Relaxed structures from a DFT study of Sn on Te's site in Mg3CdTe4 (P-43m)

They can include metastable forms and reference structures, such as a clean host or a free molecule. Learned potentials proposed many of the starting structures, and made any amorphous part.

A periodic cell (Cd12Mg36SnTe47, charge +3, net moment 1 μB), relaxed in r2SCAN+rVV10:
96
Lattice="6.4584 12.9167 6.4584 6.4584 6.4584 -12.9167 -6.4584 12.9167 -6.4584" pbc="T T T"
Sn 2.477 22.229 -16.842
Mg 3.244 12.882 -16.123
Mg 0.04 16.121 -16.121
Mg 3.491 19.323 -15.881
Te 1.626 17.811 -14.559
Te 4.872 27.47 -14.497
Te 5.007 20.999 -14.346
Cd 6.456 13.05 -12.909
Mg 3.24 16.175 -12.95
Cd 6.496 25.819 -12.853
Cd 0.023 19.366 -12.834
Mg 3.329 22.504 -12.729
Te 4.747 11.39 -11.386
Te 1.624 14.574 -11.366
Te 4.835 17.695 -11.256
Te -1.667 17.75 -11.258
Te 1.643 20.959 -11.192
Te 8.136 21.038 -11.231
Te 4.851 24.217 -11.218
Te 8.118 27.46 -11.242
Mg -0.006 16.094 -9.769
Mg 3.156 12.972 -9.732
Mg 6.501 16.167 -9.652
Mg 9.69 19.382 -9.671
Mg 9.705 13.016 -9.627
Mg 3.252 19.3 -9.641
Mg 0.009 22.578 -9.64
Mg 6.45 22.577 -9.645
Mg 3.234 25.794 -9.612
Mg 6.024 10.063 -9.436
Te 4.846 8.03 -8.087
Te 8.212 11.142 -8.084
Te 1.655 11.285 -8.126
Te -1.581 14.462 -8.122
Te 4.842 14.515 -8.138
Te 1.63 17.615 -8.087
Te 8.129 17.743 -8.06
Te 4.807 20.972 -8.075
Te 11.275 21.077 -8.089
Te 8.08 24.192 -8.091
Te 4.819 27.488 -8.095
Te 1.622 24.163 -8.049
Mg -2.755 16.655 -7.108
Cd 12.531 18.99 -6.825
Cd 0.245 19.569 -6.697
Mg 3.228 3.246 -6.476
Mg 3.206 9.658 -6.497
Cd 6.465 19.37 -6.453
Cd 6.422 25.812 -6.484
Mg -3.225 9.665 -6.409
Cd 0.104 12.889 -6.424
Mg 3.298 16.105 -6.429
Mg 9.675 16.119 -6.436
Mg 3.233 22.571 -6.439
Mg 9.611 22.593 -6.444
Cd 6.33 12.998 -6.332
Te 1.57 8.134 -4.885
Te 4.83 11.191 -4.833
Te -1.651 11.357 -4.837
Te 1.707 14.518 -4.802
Te 8.128 14.486 -4.815
Te 4.865 17.711 -4.82
Te 11.263 17.707 -4.756
Te 1.645 20.96 -4.77
Te 8.065 21.013 -4.802
Te 4.809 24.192 -4.83
Te -1.744 17.547 -4.689
Mg 3.145 6.51 -3.327
Mg 3.204 25.841 -3.293
Mg -0.008 9.725 -3.248
Mg 3.281 12.87 -3.208
Mg 6.474 16.105 -3.227
Mg 3.29 19.327 -3.207
Mg 9.631 19.383 -3.23
Mg 0.001 22.587 -3.232
Mg 6.43 22.615 -3.224
Mg 0.149 16.047 -3.119
Te 1.535 4.912 -1.696
Te -1.637 8.131 -1.668
Te 4.762 8.05 -1.638
Te 1.674 11.239 -1.634
Te 4.831 14.533 -1.636
Te 8.082 17.73 -1.647
Te 1.662 17.759 -1.599
Te 4.806 21.033 -1.631
Te 1.687 24.176 -1.645
Mg 3.263 9.704 0.041
Cd 6.449 12.907 0.001
Mg 3.256 16.132 0.006
Cd 6.423 19.354 -0.04
Cd 0.167 12.798 0.154
Te 8.099 14.557 1.6
Te 4.825 17.738 1.631
Te 1.667 8.107 1.667
Te 4.842 11.289 1.673
Mg 6.466 16.124 3.16

A periodic cell (Cd6Mg18SnTe23, charge +4), relaxed in r2SCAN+rVV10:
48
Lattice="6.4584 -6.4584 6.4584 6.4584 -6.4584 -6.4584 6.4584 12.9167 0" pbc="T T T"
Te 11.257 -1.636 -4.794
Te 11.282 4.782 -4.793
Sn 9.316 -3.603 -3.659
Mg 9.696 0.207 -3.262
Mg 12.911 3.166 -3.263
Mg 9.634 6.392 -3.263
Mg 10.156 -7.069 -2.789
Mg 5.893 -2.842 -2.838
Te 11.259 -4.74 -1.766
Te 8.141 -1.645 -1.736
Te 4.824 1.513 -1.714
Te 8.085 4.718 -1.667
Te 8.147 11.196 -1.668
Te 14.582 -1.61 -1.621
Te 11.315 1.627 -1.618
Te 14.488 4.74 -1.611
Te 11.238 7.968 -1.621
Mg 3.625 3.633 -0.534
Cd 6.659 6.613 -0.262
Mg 16.163 -3.208 -0.026
Cd 12.893 -0.055 -0.011
Mg 16 3.056 0.013
Mg 9.765 3.264 -0.032
Cd 12.891 6.387 0.025
Mg 9.608 9.537 0.004
Mg 9.689 -3.219 0.068
Cd 13.124 -6.672 0.216
Cd 6.316 0.175 0.213
Te 11.155 -8.107 1.508
Te 8.104 -4.872 1.533
Te 4.865 -1.78 1.531
Te 14.52 -4.765 1.576
Te 11.263 -1.658 1.636
Te 8.172 1.642 1.577
Te 14.481 1.531 1.669
Te 11.29 4.804 1.663
Te 8.06 8.009 1.664
Mg 6.496 -3.382 3.141
Mg 9.582 -6.485 3.155
Mg 12.882 -3.25 3.193
Mg 9.703 0.008 3.175
Mg 12.899 3.173 3.201
Mg 6.663 3.271 3.181
Mg 9.71 6.434 3.217
Te 7.997 -1.615 4.697
Te 4.816 -4.792 4.809
Te 11.231 1.615 4.812
Cd 12.577 6.066 6.079

A periodic cell (Cd12Mg36SnTe47, charge +4), relaxed in r2SCAN+rVV10 with forces of up to 0.15 eV/Å left:
96
Lattice="6.4584 12.9167 6.4584 6.4584 6.4584 -12.9167 -6.4584 12.9167 -6.4584" pbc="T T T"
Mg 3.685 18.794 -15.677
Te 4.781 14.56 -14.582
Te 1.532 17.714 -14.494
Te 4.867 27.506 -14.503
Cd 6.445 13.038 -12.909
Mg 3.157 16.065 -12.921
Cd 6.48 25.837 -12.883
Cd -0.028 19.348 -12.778
Mg 3.226 22.588 -12.716
Te 4.815 11.302 -11.375
Te 1.583 14.48 -11.331
Te 4.759 17.708 -11.327
Te 4.848 24.21 -11.254
Te -1.684 17.683 -11.242
Te 1.611 20.976 -11.21
Te 8.112 27.425 -11.246
Mg 3.164 12.881 -9.76
Mg -0.017 16.048 -9.753
Mg 6.457 16.198 -9.689
Mg 3.231 19.33 -9.657
Mg 9.648 19.392 -9.718
Mg 9.684 25.757 -9.676
Mg 6.453 28.98 -9.697
Mg 6.414 22.571 -9.645
Mg 3.21 25.766 -9.635
Mg 5.897 10.126 -9.213
Te 4.797 14.522 -8.198
Te 1.651 11.242 -8.12
Te 8.186 11.257 -8.113
Te -1.602 14.444 -8.098
Te 1.595 17.647 -8.127
Te 8.093 17.756 -8.099
Te 4.79 20.967 -8.077
Te 11.243 21.048 -8.12
Te 1.605 24.147 -8.062
Te 8.075 24.153 -8.093
Te 4.798 27.442 -8.105
Te 4.798 7.974 -8.048
Mg -2.739 16.635 -7.042
Cd 12.506 18.965 -6.853
Cd 0.252 19.631 -6.728
Mg 3.156 9.604 -6.474
Cd 0.129 12.883 -6.478
Mg 3.268 16.135 -6.494
Mg 9.645 16.143 -6.461
Cd 6.447 19.364 -6.452
Cd 6.396 25.762 -6.505
Mg 3.231 22.583 -6.441
Mg 9.611 22.557 -6.443
Cd 6.228 13.132 -6.271
Te 1.579 8.028 -4.879
Te 4.803 11.194 -4.879
Te -1.589 11.254 -4.919
Te 1.704 14.519 -4.856
Te 8.125 14.503 -4.816
Te 4.844 17.686 -4.847
Te 11.248 17.696 -4.769
Te 1.649 20.975 -4.777
Te 8.048 20.996 -4.808
Te 4.804 24.172 -4.813
Te -1.655 17.719 -4.725
Sn -3.593 15.787 -3.612
Mg 3.141 6.431 -3.292
Mg -0.016 9.602 -3.297
Mg 9.603 19.354 -3.25
Mg -0.01 22.608 -3.262
Mg 3.198 25.821 -3.287
Mg 6.43 9.684 -3.198
Mg 3.271 12.876 -3.25
Mg 0.209 16.138 -3.236
Mg 6.462 16.107 -3.232
Mg 3.281 19.309 -3.237
Mg 6.42 22.584 -3.221
Te 4.731 8.061 -1.67
Te 1.607 11.242 -1.722
Te 4.827 14.506 -1.662
Te -1.658 14.632 -1.665
Te 1.678 24.156 -1.651
Te 1.529 4.854 -1.638
Te 8.082 17.7 -1.648
Te 1.657 17.757 -1.6
Te 4.803 20.986 -1.642
Cd 6.404 19.299 -0.05
Mg 3.238 9.734 -0.013
Cd 6.452 12.904 -0.004
Mg 3.268 16.118 -0.037
Mg 9.674 16.119 -0.026
Mg 3.203 22.517 0.01
Cd 0.216 12.696 0.189
Te 1.627 8.159 1.62
Te 4.809 11.296 1.64
Te 8.092 14.535 1.609
Te 1.612 14.595 1.613
Te 4.811 17.697 1.633
Mg 3.245 6.668 3.244
Mg 6.463 16.1 3.169

A periodic cell (Cd12Mg36SnTe47, charge +4), relaxed in r2SCAN+rVV10:
96
Lattice="6.4584 12.9167 6.4584 6.4584 6.4584 -12.9167 -6.4584 12.9167 -6.4584" pbc="T T T"
Te 4.785 14.52 -14.553
Te 1.575 17.769 -14.601
Te 4.807 27.43 -14.558
Mg 3.21 16.169 -12.961
Mg 3.215 22.551 -12.902
Cd 0.031 19.378 -12.846
Te 1.51 14.595 -11.451
Te 4.822 17.705 -11.308
Te -1.674 17.754 -11.314
Te 1.666 20.978 -11.265
Te 4.825 24.169 -11.349
Te 4.871 11.275 -11.182
Sn 6.804 9.332 -10.078
Mg 3.048 13.09 -9.859
Mg -0.012 16.163 -9.751
Mg 6.499 16.156 -9.724
Mg 3.258 19.324 -9.671
Mg 0.02 22.538 -9.687
Mg 6.458 22.581 -9.729
Mg 3.28 25.731 -9.665
Mg 6.501 28.973 -9.734
Te -1.574 14.436 -8.167
Te 4.879 8.209 -8.127
Te 7.949 11.243 -8.129
Te 1.805 11.259 -8.125
Mg 4.906 11.316 -8.059
Te 4.842 14.421 -8.148
Te 1.627 17.689 -8.115
Te 8.1 17.724 -8.093
Te 4.825 21.006 -8.129
Te 1.616 24.159 -8.114
Te 8.112 24.163 -8.116
Te 4.818 27.461 -8.144
Mg -2.822 16.443 -6.83
Cd 6.38 25.742 -6.564
Cd 0.111 12.927 -6.466
Mg 3.239 16.124 -6.488
Mg 9.729 16.166 -6.481
Cd 0.039 19.383 -6.478
Cd 6.431 19.367 -6.515
Mg 3.228 22.571 -6.484
Mg 3.236 29.042 -6.507
Mg 9.645 22.581 -6.45
Mg 3.046 9.516 -6.301
Cd 6.571 13.144 -6.246
Te 4.848 11.224 -4.97
Te -1.549 11.204 -4.949
Te 4.858 17.692 -4.886
Te 8.081 20.989 -4.86
Te 1.524 7.925 -4.772
Te 1.695 14.532 -4.839
Te -1.614 17.727 -4.783
Te 11.319 17.75 -4.779
Te 1.667 20.966 -4.845
Te 4.84 24.154 -4.837
Te 8.233 14.624 -4.716
Mg 3.25 12.881 -3.255
Mg 3.274 19.329 -3.283
Mg 9.658 19.405 -3.279
Mg -0.009 22.516 -3.288
Mg 6.485 22.574 -3.27
Mg 3.209 25.8 -3.326
Mg 3.203 6.405 -3.189
Mg 0.005 9.63 -3.21
Mg 0.081 16.129 -3.245
Mg 6.464 16.183 -3.206
Mg -2.807 12.524 -2.941
Te 4.805 8.063 -1.651
Te 1.637 11.266 -1.674
Te 4.858 14.503 -1.692
Te -1.619 14.584 -1.66
Te 1.683 17.725 -1.668
Te 8.14 17.769 -1.656
Te 4.847 21 -1.69
Te 1.689 24.116 -1.705
Te 1.557 4.766 -1.599
Mg 3.241 16.08 -0.062
Cd 0.023 19.328 -0.056
Cd 6.37 19.285 -0.074
Cd 0.042 6.555 0.001
Mg 3.272 9.725 -0.022
Cd 0.029 12.896 0.009
Cd 6.455 12.882 -0.022
Mg 3.223 22.503 -0.026
Te 1.675 8.119 1.62
Te 1.637 14.543 1.601
Te 8.111 14.531 1.572
Te 4.805 17.672 1.598
Te 1.652 20.941 1.604
Te 4.843 11.282 1.651
Mg 6.479 16.1 3.135
Mg 3.215 6.474 3.195
Mg 3.195 12.908 3.192
Mg 3.242 19.313 3.194
Te 4.802 14.602 4.791
Cd 6.107 12.518 6.012

A periodic cell (Cd6Mg18SnTe23, charge +1, net moment 1 μB), relaxed in r2SCAN+rVV10:
48
Lattice="6.4584 -6.4584 6.4584 6.4584 -6.4584 -6.4584 6.4584 12.9167 0" pbc="T T T"
Te 11.303 -1.6 -4.769
Te 8.124 1.663 -4.831
Te 11.257 4.799 -4.847
Sn 7.588 -5.108 -4.349
Mg 12.903 3.232 -3.272
Mg 9.657 6.441 -3.289
Mg 12.962 -3.201 -3.194
Mg 9.712 0.089 -3.215
Mg 6.484 3.219 -3.237
Mg 9.881 -6.544 -3.102
Mg 6.4 -2.93 -2.983
Te 8.062 -8.052 -1.677
Te 4.847 1.564 -1.666
Te 11.304 8.058 -1.696
Te 11.323 -4.772 -1.597
Te 14.555 -1.601 -1.619
Te 11.326 1.659 -1.618
Te 8.081 4.836 -1.642
Te 8.183 -1.489 -1.521
Mg 3.649 3.659 -0.434
Mg 9.672 9.667 -0.056
Cd 6.446 -6.448 0.019
Mg 9.705 -3.206 0.036
Mg 16.15 -3.224 -0.04
Cd 0.108 -0.055 -0.019
Cd 12.911 -0.006 0.028
Mg 16.155 3.211 -0.047
Mg 9.709 3.265 -0.036
Cd 6.495 6.491 0.009
Cd 12.919 -6.413 0.065
Cd 6.497 0.071 0.103
Te 11.267 -8.085 1.613
Te 8.089 -4.807 1.611
Te 4.829 -1.652 1.589
Te 14.554 1.656 1.605
Te 11.272 4.837 1.625
Te 8.121 8.11 1.635
Te 11.287 -1.631 1.682
Te 8.129 1.716 1.658
Mg 9.63 -6.475 3.187
Mg 6.419 -3.284 3.204
Mg 9.66 0.018 3.219
Mg 12.87 3.189 3.186
Mg 9.693 6.464 3.23
Te 14.543 4.754 4.744
Te 8.002 -1.61 4.798
Te 11.273 1.605 4.825
Te 11.306 8.055 4.832

A periodic cell (Cd6Mg18SnTe23, charge +1, net moment 1 μB), relaxed in r2SCAN+rVV10:
48
Lattice="6.4584 -6.4584 6.4584 6.4584 -6.4584 -6.4584 6.4584 12.9167 0" pbc="T T T"
Sn 7.862 -4.31 -5.386
Te 11.216 4.762 -4.862
Te 11.479 -1.518 -4.755
Te 8.109 1.57 -4.828
Mg 6.483 3.176 -3.26
Mg 12.854 3.168 -3.296
Mg 9.644 6.397 -3.266
Mg 9.707 -0.033 -3.228
Mg 6.285 -3.116 -3.134
Mg 10.086 -6.935 -2.85
Te 11.299 -4.814 -1.658
Te 4.854 1.564 -1.681
Te 17.618 1.625 -1.697
Te 14.424 4.803 -1.651
Te 11.218 8.056 -1.656
Te 8.117 -1.681 -1.649
Te 14.54 -1.674 -1.602
Te 11.275 1.601 -1.631
Te 8.091 4.764 -1.644
Mg 3.635 3.43 -0.055
Cd 6.552 6.525 -0.071
Mg 9.615 9.693 -0.057
Cd 12.912 -6.46 0.018
Mg 9.666 -3.278 0.012
Mg 16.133 -3.307 -0.036
Cd 6.53 0.016 -0.027
Cd 12.887 -0.04 0.008
Mg 9.685 3.185 -0.003
Mg 16.022 3.161 -0.031
Cd 12.841 6.474 0.027
Cd 19.246 0.065 0.091
Te 4.873 -1.687 1.536
Te 11.197 -8.115 1.557
Te 8.103 -4.889 1.62
Te 11.27 -1.713 1.634
Te 11.249 4.795 1.624
Te 8.126 8.105 1.63
Te 8.147 1.551 1.666
Te 14.494 1.599 1.657
Mg 6.418 -3.356 3.172
Mg 6.546 3.193 3.208
Mg 12.869 3.211 3.233
Mg 9.626 6.391 3.204
Mg 9.621 -6.538 3.262
Mg 9.666 -0.151 3.269
Te 11.244 1.559 4.785
Te 8.005 -1.815 4.915
Te 14.43 4.841 4.862

A periodic cell (Cd6Mg18SnTe23, charge +3, net moment 1 μB), relaxed in r2SCAN+rVV10:
48
Lattice="6.4584 -6.4584 6.4584 6.4584 -6.4584 -6.4584 6.4584 12.9167 0" pbc="T T T"
Te 11.243 4.809 -4.771
Te 11.209 -1.85 -4.746
Te 8.164 1.618 -4.731
Sn 8.975 -3.652 -3.951
Mg 9.582 6.442 -3.255
Mg 9.76 0.033 -3.186
Mg 12.907 3.212 -3.235
Mg 9.933 -6.509 -2.998
Mg 5.878 -2.899 -2.928
Te 11.225 -11.227 -1.665
Te 8.071 -8.058 -1.704
Te 8.162 -1.829 -1.741
Te 4.782 1.53 -1.735
Te 8.054 4.745 -1.652
Te 14.586 -1.65 -1.633
Te 11.337 1.611 -1.615
Te 11.192 7.979 -1.587
Te 11.477 -4.825 -1.501
Mg 3.442 3.55 -0.503
Cd 6.563 6.57 -0.209
Mg 9.745 3.244 -0.051
Mg 16.113 -3.232 0.042
Cd 12.932 -0.064 -0.004
Mg 16.009 3.194 -0.033
Cd 12.91 6.381 0.014
Mg 9.575 9.573 0.023
Mg 9.761 -3.325 0.076
Cd 6.286 0.108 0.136
Cd 13.062 -6.5 0.164
Te 11.147 -8.044 1.521
Te 8.146 1.601 1.515
Te 8.016 -4.815 1.583
Te 4.719 -1.664 1.583
Te 11.285 -1.653 1.635
Te 14.49 1.609 1.625
Te 11.267 4.798 1.643
Te 8.008 8.011 1.669
Mg 9.533 -6.47 3.142
Mg 6.398 -3.251 3.15
Mg 12.889 -3.269 3.193
Mg 9.685 -0.003 3.152
Mg 12.857 3.166 3.214
Mg 9.684 6.433 3.216
Mg 6.622 3.125 3.26
Te 7.965 -1.553 4.691
Te 11.182 1.616 4.832
Te 14.548 4.749 4.796
Cd 12.511 6.085 6.075

A periodic cell (Cd6Mg18SnTe23, charge +3, net moment 1 μB), relaxed in r2SCAN+rVV10:
48
Lattice="6.4584 -6.4584 6.4584 6.4584 -6.4584 -6.4584 6.4584 12.9167 0" pbc="T T T"
Te 11.457 4.872 -4.86
Sn 6.857 -3.721 -3.77
Mg 9.76 -6.593 -3.385
Mg 9.725 -0.053 -3.376
Mg 9.684 6.412 -3.355
Mg 12.907 3.131 -3.237
Te 8.153 -8.123 -1.754
Te 11.279 -4.939 -1.769
Te 4.891 -4.773 -1.758
Te 8.019 -1.738 -1.787
Te 1.856 -1.681 -1.689
Mg 4.995 -1.721 -1.717
Te 4.925 1.402 -1.731
Te 11.271 1.512 -1.684
Te 8.161 4.765 -1.694
Te 14.615 -1.69 -1.634
Cd 13.013 -6.449 -0.08
Mg 9.781 -3.268 -0.118
Mg 3.315 3.055 -0.145
Mg 9.796 3.211 -0.061
Mg 16.178 3.178 -0.065
Cd 6.45 6.298 -0.058
Cd 12.966 6.382 -0.102
Mg 16.272 -3.213 -0.025
Cd 12.952 -0.06 -0.046
Cd 0.242 0.011 0
Cd 6.741 0.114 0.12
Mg 9.527 9.415 0.095
Te 8.052 -4.759 1.444
Te 4.874 -1.719 1.39
Te 14.626 -4.845 1.54
Te 14.584 1.613 1.549
Te 11.311 -1.712 1.583
Te 4.791 4.621 1.577
Te 11.376 4.821 1.587
Te 11.369 -8.132 1.65
Te 8.293 1.651 1.719
Te 8.04 7.874 1.709
Mg 9.566 -6.351 2.987
Mg 13.007 -3.275 3.136
Mg 6.489 -3.258 3.165
Mg 6.527 3.196 3.231
Mg 12.979 3.172 3.163
Mg 9.825 -0.097 3.286
Mg 9.798 6.376 3.28
Te 4.974 -4.852 4.849
Te 8.13 -1.754 4.821
Te 11.389 1.609 4.826

A periodic cell (Cd12Mg36SnTe47, charge +3, net moment 1 μB), relaxed in r2SCAN+rVV10:
96
Lattice="6.4584 12.9167 6.4584 6.4584 6.4584 -12.9167 -6.4584 12.9167 -6.4584" pbc="T T T"
Te 1.596 17.721 -14.597
Te 4.825 21.049 -14.544
Te 4.817 27.451 -14.547
Mg 3.249 16.124 -12.956
Cd 0.038 19.371 -12.884
Cd 6.474 19.353 -12.897
Mg 3.158 22.604 -12.905
Cd 6.236 6.644 -12.751
Te 1.57 14.547 -11.408
Te -1.632 17.727 -11.314
Te 4.804 17.706 -11.295
Te 1.638 20.98 -11.263
Te 4.806 24.162 -11.316
Te 4.904 11.126 -11.234
Sn 6.693 8.852 -10.542
Mg 3.1 12.991 -9.838
Mg 9.644 12.932 -9.656
Mg 0.038 16.145 -9.722
Mg 6.441 16.112 -9.704
Mg 3.22 19.33 -9.663
Mg 9.647 19.324 -9.714
Mg -0.021 22.561 -9.702
Mg 6.429 22.557 -9.711
Mg 3.267 25.761 -9.652
Mg 6.467 28.964 -9.727
Te 4.928 8.132 -8.247
Mg 5.139 11.173 -8.183
Te 11.209 21.051 -8.151
Te 1.794 11.204 -8.137
Te 7.972 11.227 -8.148
Te 4.857 14.344 -8.126
Te -1.544 14.432 -8.146
Te 1.613 17.71 -8.056
Te 8.06 17.698 -8.102
Te 4.796 20.992 -8.098
Te 1.604 24.155 -8.118
Te 8.038 24.183 -8.102
Te 4.809 27.463 -8.098
Mg -2.788 16.447 -6.813
Cd 0.134 12.88 -6.46
Mg 3.254 16.084 -6.501
Mg 9.718 16.168 -6.483
Cd 6.43 19.352 -6.49
Mg 3.202 22.576 -6.459
Mg 9.594 22.567 -6.505
Cd 6.343 25.751 -6.49
Mg 3.11 9.495 -6.355
Cd 0.029 19.426 -6.397
Cd 6.776 13.054 -6.318
Te 4.868 11.224 -5.024
Te -1.532 11.184 -4.912
Te 4.803 17.709 -4.868
Te 1.579 7.918 -4.794
Te 1.698 14.507 -4.831
Te -1.622 17.74 -4.751
Te 11.251 17.707 -4.753
Te 8.072 20.973 -4.845
Te 1.614 21.059 -4.753
Te 4.785 24.158 -4.78
Te 8.215 14.668 -4.678
Mg 3.264 12.833 -3.276
Mg 3.221 19.357 -3.263
Mg 6.455 22.558 -3.258
Mg 3.244 6.383 -3.195
Mg 0.045 9.601 -3.205
Mg 0.067 16.102 -3.243
Mg 6.401 16.181 -3.195
Mg 9.595 19.327 -3.241
Mg 3.151 25.778 -3.208
Mg 0.006 22.685 -3.125
Mg -2.785 12.512 -2.904
Te 1.635 11.259 -1.657
Te 4.819 14.478 -1.68
Te 1.654 17.715 -1.656
Te 4.782 21.036 -1.657
Te 1.584 4.734 -1.615
Te -1.637 8.016 -1.639
Te 4.806 8.058 -1.633
Te 8.051 17.751 -1.597
Te 1.527 24.372 -1.44
Cd 0.049 6.476 0.017
Mg 3.249 9.689 0.003
Cd 6.446 12.877 -0.015
Mg 3.218 16.074 -0.049
Mg 9.666 16.125 -0.016
Cd -0.007 19.325 -0.031
Cd 6.314 19.327 -0.043
Mg 3.146 22.599 -0.029
Te 1.644 8.093 1.637
Te 4.833 11.264 1.648
Te 1.627 14.527 1.624
Te 8.107 14.506 1.605
Te 4.781 17.667 1.617
Te 1.646 20.95 1.61
Mg 6.451 16.08 3.146
Mg 3.209 19.304 3.208

A periodic cell (Cd6Mg18SnTe23, charge +4), relaxed in HSE06:
48
Lattice="6.4584 -6.4584 6.4584 6.4584 -6.4584 -6.4584 6.4584 12.9167 0" pbc="T T T"
Te 8.183 1.589 -4.884
Te 11.371 4.801 -4.788
Sn 6.809 -3.664 -3.7
Mg 9.737 -0.04 -3.334
Mg 9.64 6.424 -3.316
Mg 12.927 3.087 -3.229
Mg 10.082 -6.858 -3.019
Te 7.995 -1.746 -1.784
Te 4.946 1.408 -1.75
Te 11.364 -4.881 -1.703
Te 4.877 -4.729 -1.749
Te 1.823 -1.692 -1.715
Mg 5.016 -1.701 -1.689
Te 11.289 1.511 -1.662
Te 8.137 4.767 -1.68
Te 14.577 4.761 -1.697
Te 14.643 -1.686 -1.628
Mg 3.617 3.437 -0.42
Mg 9.779 -3.249 -0.103
Cd 12.94 -0.106 -0.053
Mg 9.817 3.243 -0.088
Cd 6.462 6.336 -0.057
Cd 12.932 6.401 -0.089
Cd 13.025 -6.448 -0.015
Mg 16.238 -3.266 -0.021
Mg 16.126 3.152 -0.004
Cd 6.733 0.147 0.131
Mg 9.506 9.469 0.106
Te 8.086 -4.793 1.416
Te 4.91 -1.727 1.388
Te 11.304 -1.717 1.599
Te 14.557 1.564 1.554
Te 4.851 4.678 1.63
Te 11.368 4.833 1.594
Te 11.362 -8.153 1.69
Te 8.316 1.678 1.672
Te 8.047 7.896 1.684
Mg 9.556 -6.339 3.024
Mg 6.554 -3.296 3.115
Mg 13.032 -3.27 3.111
Mg 12.964 3.143 3.126
Mg 9.825 -0.044 3.244
Mg 6.598 3.2 3.22
Mg 9.759 6.387 3.241
Te 4.898 -4.776 4.778
Te 8.092 -1.68 4.759
Te 11.386 1.615 4.822
Cd 12.65 6.087 6.08

A periodic cell (Cd6Mg18SnTe23, charge +3, net moment 1 μB), relaxed in HSE06 with forces of up to 0.18 eV/Å left:
48
Lattice="6.4584 -6.4584 6.4584 6.4584 -6.4584 -6.4584 6.4584 12.9167 0" pbc="T T T"
Te 8.185 1.572 -4.79
Te 11.232 4.803 -4.772
Te 11.162 -1.866 -4.718
Sn 8.954 -3.589 -3.911
Mg 12.899 3.214 -3.235
Mg 9.606 6.456 -3.236
Mg 9.739 0.051 -3.148
Mg 9.94 -6.547 -2.989
Mg 5.98 -2.902 -2.981
Te 4.876 1.484 -1.773
Te 8.058 -8.049 -1.699
Te 8.191 -1.796 -1.658
Te 17.665 1.683 -1.674
Te 14.57 -1.664 -1.628
Te 11.342 1.61 -1.595
Te 8.073 4.743 -1.639
Te 11.219 8.035 -1.604
Te 8.081 11.211 -1.641
Te 11.45 -4.839 -1.507
Mg 3.735 3.662 -0.667
Cd 6.593 6.603 -0.226
Mg 16.135 -3.248 0.017
Cd 12.93 -0.075 0.017
Mg 9.747 3.233 -0.019
Mg 16.007 3.199 -0.036
Cd 12.892 6.407 0.003
Mg 9.602 9.6 0.039
Cd 13.025 -6.531 0.138
Mg 9.784 -3.337 0.118
Cd 6.347 0.038 0.103
Te 11.134 -8.049 1.539
Te 8.126 1.589 1.535
Te 8.023 -4.831 1.594
Te 4.758 -1.662 1.607
Te 14.508 1.603 1.627
Te 11.277 4.812 1.645
Te 11.301 -1.671 1.681
Te 8.019 8.025 1.665
Mg 9.529 -6.474 3.171
Mg 6.421 -3.27 3.172
Mg 12.976 -3.296 3.157
Mg 9.647 -0.026 3.163
Mg 12.875 3.169 3.199
Mg 9.665 6.418 3.21
Mg 6.606 3.109 3.271
Te 8.014 -1.631 4.755
Te 11.196 1.599 4.801
Cd 12.486 6.083 6.069

A periodic cell (Cd6Mg18SnTe23, charge +2), relaxed in HSE06 with forces of up to 0.11 eV/Å left:
48
Lattice="6.4584 -6.4584 6.4584 6.4584 -6.4584 -6.4584 6.4584 12.9167 0" pbc="T T T"
Sn 7.595 -6.721 -5.319
Te 8.173 1.687 -4.866
Te 11.48 4.937 -4.881
Te 11.354 -1.658 -4.788
Mg 9.733 0.028 -3.282
Mg 9.722 6.421 -3.258
Mg 9.799 -6.944 -3.153
Mg 12.94 -3.294 -3.175
Mg 12.873 3.165 -3.192
Mg 6.218 -2.988 -2.962
Te 11.02 -11.015 -1.847
Te 11.195 -4.954 -1.755
Te 8.205 -1.67 -1.688
Te 4.926 1.567 -1.684
Te 14.505 -1.646 -1.554
Te 11.273 1.592 -1.595
Te 8.153 4.794 -1.644
Te 11.296 8.026 -1.628
Te 14.365 4.84 -1.544
Te 1.594 -1.519 -1.448
Mg 3.593 3.468 -0.281
Mg 16.258 -3.179 -0.055
Cd 12.94 -6.322 -0.006
Mg 9.736 -3.319 -0.029
Cd 6.656 0.048 -0.044
Mg 9.736 3.233 0.03
Mg 15.944 3.246 0.014
Cd 6.532 6.433 -0.013
Mg 9.695 9.621 -0.022
Cd 12.938 -10.777 0.139
Cd 12.907 0.024 0.092
Cd 12.864 6.504 0.164
Te 4.955 -1.654 1.43
Te 11.299 -8.119 1.546
Te 11.265 -1.693 1.632
Te 8.08 8.099 1.635
Te 8.164 -4.852 1.672
Te 8.152 1.633 1.681
Te 11.272 4.817 1.728
Te 14.521 1.661 1.758
Mg 6.443 -3.234 3.095
Mg 12.977 -3.213 3.189
Mg 9.683 -0.076 3.23
Mg 9.584 6.391 3.242
Mg 9.691 -6.499 3.28
Mg 12.862 3.242 3.367
Te 7.998 -1.724 4.892
Te 11.271 1.539 4.853
